DFT results

When Cl_F in sellaite (magnesium fluoride) is calculated with DFT-HSE06, the zero-phonon line for electron capture in charge state +1 is 8.01 eV, the E_rel (e⁻ capture at q = +1) is 1.44 eV, the ⟨ħω⟩ (e⁻ capture, initial q = +1) is 57 meV, the lower bound to the Huang-Rhys S factor for electron capture at a centre in charge state +1 is 25.5, the classical barrier for electron capture by multiphonon emission at a center of charge +1 is 7.48 eV and the luminescence band maximum for radiative capture of an electron by the defect with charge +1 is 6.57 eV.
We ran transition-state theory on r²SCAN+rVV10 with PBEsol's prefactor on a single Rh adatom at an A step (with a square microfacet), with Si in every second site of its edge, of Rh(111) (remark: this method missed its lab check on barriers; the adatom is metastable, as it's lower once it enters or rearranges the surface; the slab's magnetism may be an artefact; the added element's arrangement is assumed) and found that its per-path rate constant for hopping along the foot of the step at 25 °C is 0.010 s⁻¹, its per-path rate constant for hopping along the foot of the step at 100 °C is 8.8 s⁻¹, its per-path rate constant for hopping along the foot of the step at 250 °C is 20000 s⁻¹ and its per-path rate constant for hopping along the foot of the step at 400 °C is 1.4e+06 s⁻¹.
When the removal of one surface atom as Cu(g) on initially bare Cu(110), after adsorbing 2.8 Cl per nm² (0.72 nm² cell) is calculated with rev-vdW-DF2//r²SCAN+rVV10 (remark: not checked against measurements; an upper bound), the energy of removal at the most favourable site found, using surface ligands where any are needed is 3.92 eV.
We ran r²SCAN+rVV10 on an α-In2Se3-type monolayer of Ga2Se3 in its polar form (the polar form is taken with its fourfold metal below and sixfold above, doped by two symmetric gates, carriers at 300 K, atoms held fixed) (remark: not checked against measurements; rough if the carriers fill a light pocket) and found that its Fermi level measured upward from the valence band edge for a 2D hole concentration of 10×10¹³ cm⁻² is -64 meV, its Fermi level measured upward from the valence band edge for a 2D hole concentration of 3×10¹³ cm⁻² is -3 meV, its Fermi level measured upward from the valence band edge for a 2D hole concentration of 1×10¹³ cm⁻² is 35 meV, its Fermi energy minus conduction-band-edge energy for a 2D electron concentration of 1×10¹³ cm⁻² is 11 meV and its Fermi energy minus conduction-band-edge energy for a 2D electron concentration of 3×10¹³ cm⁻² is 77 meV.